Crystal  Case  Functional  Remark  Bader charge of Cu (ground state) [e]  Bader charge of Cu (with the core hole, counting its charge) [e]
pristine copper (110) substrate  surface Cu atom (bonded to 7 Cu, and to Si of the adsorbate; level with the adsorbate-free surface's top heavy atom; one of 2 alike) beside the adsorbed product of the step SiH2Cl2 → SiH2Cl* + Cl*, areal coverage of 0.93 per square nanometer  r2SCAN on r2SCAN+rVV10 geometries  the product may have lower forms  0.03  0.48
clean Cu₂O(111)  surface Cu atom (bonded to O, and to O of the adsorbate; 0.6 Å below the adsorbate-free surface's top heavy atom) beside intact adsorbed MeOH, areal coverage of 0.81 per square nanometer  r2SCAN on r2SCAN+rVV10 geometries  another termination may be more stable; the surface is metastable, as it has a lower form; includes a rearrangement of the slab  0.56  1.13